Computed values

Crystal	Space group	Case	Theory	Remark	Result
Rh(211) bearing an EtCp adlayer	-	1.78 nm² cell	rev-vdW-DF2	a forced packing, past saturation	work function (3.9 per nm²) 3.81 eV; mean Bader charge per adsorbate (3.9 per nm²) -0.27 e
Ru	P63/mmc	freestanding 0.64 nm thick membrane with (0001) surface orientation, made, 3 atomic layers, with 7.9 Cl atoms/nm² adsorbed in an ordered layer on the top face	RPBE on rescaled r2SCAN geometries	this method missed its lab check on elements' work functions	work function (mean of the top and bottom faces) 5.01 eV
an adlayer of CH3C on Mo(110)	-	1.12 nm² cell	rev-vdW-DF2	-	work function (0.9 per nm²) 4.63 eV; mean Bader charge per adsorbate (0.9 per nm²) -0.87 e; work function (1.8 per nm²) 4.44 eV; mean Bader charge per adsorbate (1.8 per nm²) -0.87 e; work function (3.6 per nm²) 4.16 eV; mean Bader charge per adsorbate (3.6 per nm²) -0.89 e
H-adsorbed Cu(110) (θ = 1.4 H/nm², initially adsorbate-free surface)	-	0.72 nm² cell	r2SCAN+rVV10	this method missed its lab check on level shifts	work function 4.53 eV; change in work function from the unmodified surface -0.01 eV
MoP	P-6m2	freestanding 1.75 nm thick membrane with (0001) surface orientation, made, 11 atomic layers, both faces Mo-terminated	RPBE on rescaled r2SCAN geometries	this method missed its lab check on elements' work functions	work function 3.92 eV
adsorbed CH2CHCH2 on the Ni/Si-terminated (111) surface of NiSi	-	1.16 nm² cell	rev-vdW-DF2	-	work function (3.5 per nm²) 4.01 eV; mean Bader charge per adsorbate (3.5 per nm²) -1.38 e; work function (5.2 per nm²) 4.02 eV; mean Bader charge per adsorbate (5.2 per nm²) -1.20 e
AlIr	Pm-3m	freestanding 1.91 nm thick membrane with (110) surface orientation, made, 9 atomic layers	r²SCAN	this method missed its lab check on elements' work functions	work function 5.11 eV
SiF/CoSi2(111) adlayer system with Si termination	-	1.12 nm² cell	rev-vdW-DF2	-	work function (0.9 per nm²) 5.26 eV; mean Bader charge per adsorbate (0.9 per nm²) 0.16 e; work function (3.6 per nm²) 5.53 eV; mean Bader charge per adsorbate (3.6 per nm²) 0.07 e; work function (5.4 per nm²) 5.65 eV; mean Bader charge per adsorbate (5.4 per nm²) 0.07 e